DFT results

[r²SCAN+U] CuPdF4 (Pnc2): enthalpy of formation = -1.61 eV/atom
[r²SCAN+U] Cs2UBr5Cl (I4mm): electron DOS effective mass = 7.7 m_e, conduction band effective density of states Nc at 300 K = 5.4e+20 per cm³, energy offset of the next same-spin conduction band = 0.00 eV, opposite-spin CB edge relative to the overall CB minimum = 0.98 eV, hole effective mass mp* = 8.7 m_e, hole density-of-states effective mass = 3.7 m_e
[HSE06] Cu6ZnO8 (Fm-3m): size of the largest magnetic moment inside any copper atomic sphere = 0.69 μ_B
[r²SCAN] Zr2Ga (I4/mcm): principal component of the electric field gradient at the zirconium site = 9.06 ×10²¹ V/m², EFG asymmetry parameter η at the Zr site = 0.13, modulus of the zirconium nuclear quadrupole coupling e²Qq/h = 38.6 MHz, highest zero-field quadrupole resonance frequency of the Zr nuclei = 11.5 MHz, principal component of the electric field gradient at the gallium site = 7.48 ×10²¹ V/m², EFG asymmetry parameter η at the Ga site = 0.00
[r²SCAN] La2Ni3Si2 (P21/c): N(EF) = 0.55 per eV per atom
[r²SCAN] La2PtCu3Ge4 (P-4m2): enthalpy of formation = -0.67 eV/atom
[r²SCAN] Ti6GeBi2 (P-62m): plasma energy = 1.47 eV, Fermi velocity vF (rms) = 1.68 ×10⁵ m/s, resistivity–mean free path product (ρλ) = 42.7 ×10⁻¹⁶ Ω m², minimum plasma frequency = 1.44 eV, largest principal plasma frequency = 1.52 eV, resistivity scaling figure of merit ρλ for the best axis = 36.2 ×10⁻¹⁶ Ω m²
[r²SCAN] Ca2CuAg3 (Fmmm): absorptive part of the interband relative permittivity at 3 eV = 5.0, absorptive part of the interband relative permittivity at 5 eV = 3.2
[r²SCAN+rVV10] Ba4SbP2 (I-42d): plasma energy = 1.36 eV, Fermi velocity vF (rms) = 1.55 ×10⁵ m/s, resistivity–mean free path product (ρλ) = 49.3 ×10⁻¹⁶ Ω m², minimum plasma frequency = 1.35 eV, largest principal plasma frequency = 1.37 eV, resistivity scaling figure of merit ρλ for the best axis = 48.4 ×10⁻¹⁶ Ω m²
[r²SCAN+U] CuMg2(PO4)2 (P-1): calculated smallest direct gap = 2.64 eV
[r²SCAN+U] KVOF3 (C2/m): shear modulus G = 21.3 GPa, Young modulus = 53.4 GPa, Poisson's ratio (μ) = 0.25, volumetric mass density = 3.05 g/cm³, bulk modulus (K) = 34.0 GPa, Ranganathan–Ostoja-Starzewski anisotropy index = 0.88
[r²SCAN] V6AlSb (Pm-3): total DOS at the Fermi energy calculated with SOC = 1.05 per eV per atom
[r²SCAN+U] BiV5O10 (P1): electron effective mass me* at 3° from a = 8.6 m_e, effective electron mass along a direction 17° from [010] = 23 m_e, electron effective mass at 17° from c* = 34 m_e
[HSE06] NaErO2 (C2/c) (remark: 4f levels left out): calculated smallest direct gap = 5.87 eV
[r²SCAN] Zr5Zn4 (P63/mcm): enthalpy of formation = -0.23 eV/atom
[r²SCAN+rVV10] C13H19N3O2 (P21): electron effective mass along b = 11 m_e, electron effective mass me* at 3° from a = 26 m_e